{"compound": "initial complex formed between Ga(C2H5)3 and CH3CH2OH in the gas phase before protolytic cleavage to Ga(CH3CH2O)(C2H5)2 and C2H6", "system": "singlet spin state", "method": "ωB97X-D3(BJ)", "Ga-C bond length (bond that breaks during the reaction) [angstrom]": 2.00, "bond order (Mayer) of the Ga–C bond broken on going from reactants to products": 0.99, "H-O bond length (bond that breaks during the reaction) [angstrom]": 0.97, "bond order (Mayer) of the H–O bond broken on going from reactants to products": 0.94, "r_Ga–O (bond formed during the reaction) [angstrom]": 2.20, "Ga-O Mayer bond order (bond formed by the reaction)": 0.28}
{"compound": "pre-reaction complex of the gas-phase ligand exchange GaH2(CH3) + AlH3 → GaH3 + AlH2(CH3)", "system": "singlet spin state", "method": "ωB97X-D3(BJ)", "Ga-C bond length (bond that breaks during the reaction) [angstrom]": 1.96, "bond order (Mayer) of the Ga–C bond broken on going from reactants to products": 1.07, "Al-H bond length (bond that breaks during the reaction) [angstrom]": 1.73, "bond order (Mayer) of the Al–H bond broken on going from reactants to products": 0.50, "r_Ga–H (bond formed during the reaction) [angstrom]": 1.76, "Ga-H Mayer bond order (bond formed by the reaction)": 0.44}
{"compound": "the gas-phase protolysis Ga(C2H5)(OH)2 + H2O → Ga(OH)3 + C2H6", "method": "ωB97X-D3(BJ)", "bond length r(Ga–C) (reactant 1, reacting bond) [angstrom]": 1.95, "Ga-C Mayer BO (reacting bond, reactant 1)": 1.04, "Hirshfeld partial charge on the Ga atom of the first reactant [e]": 0.60, "r(H-O) for the reacting bond of reactant 2 [angstrom]": 0.96, "Mayer bond index for the H-O bond that reacts in the second reactant": 1.00}
{"compound": "reaction of Ga(CH3)3 with Si2Cl6 to form Ga(SiCl3)(CH3)2 and SiCl3CH3 in the gas phase", "method": "ωB97X-D3(BJ)", "bond length r(Ga–C) (reactant 1, reacting bond) [angstrom]": 1.97, "Ga-C Mayer BO (reacting bond, reactant 1)": 1.03, "Hirshfeld partial charge on the Ga atom of the first reactant [e]": 0.52, "length of the Si-Si bond of the second reactant that undergoes reaction [angstrom]": 2.31, "Si-Si Mayer bond order (reacting bond, second reactant)": 0.90, "Hirshfeld atomic charge of Si at the reaction center in reactant 2 [e]": 0.24}
{"compound": "transition state for the gas-phase protolysis reaction Ga(CH3O)(CH3)2 + CH3OH → Ga(CH3O)2(CH3) + CH4", "system": "singlet PES", "method": "ωB97X-D3(BJ)", "distance between the Ga and C atoms of the bond being broken [angstrom]": 2.21, "Ga-C Mayer bond order (breaking bond)": 0.56, "distance between the H and O atoms of the bond being broken [angstrom]": 1.24, "H-O Mayer bond order (breaking bond)": 0.41, "interatomic distance R(Ga-O) of the incipient bond [angstrom]": 1.97, "Mayer bond order of the incipient Ga···O bond": 0.56}
{"compound": "the gas-phase ligand exchange GaH2(C2H5) + SiH4 → GaH3 + SiH3CH2CH3", "method": "ωB97X-D3(BJ)", "bond length r(Ga–C) (reactant 1, reacting bond) [angstrom]": 1.97, "Ga-C Mayer BO (reacting bond, reactant 1)": 1.01, "Hirshfeld partial charge on the Ga atom of the first reactant [e]": 0.42, "r(Si-H) for the reacting bond of reactant 2 [angstrom]": 1.48, "Mayer bond index for the Si-H bond that reacts in the second reactant": 0.96, "net atomic charge of Si in the second reactant from Hirshfeld analysis [e]": 0.29}
{"compound": "initial complex formed between Ga(CH3)2(NH2) and NH3 in the gas phase before protolytic cleavage to Ga(CH3)(NH2)2 and CH4", "system": "singlet spin state", "method": "ωB97X-D3(BJ)", "Ga-C bond length (bond that breaks during the reaction) [angstrom]": 1.98, "bond order (Mayer) of the Ga–C bond broken on going from reactants to products": 1.04, "H-N bond length (bond that breaks during the reaction) [angstrom]": 1.01, "bond order (Mayer) of the H–N bond broken on going from reactants to products": 0.97, "r_Ga–N (bond formed during the reaction) [angstrom]": 2.18, "Ga-N Mayer bond order (bond formed by the reaction)": 0.37}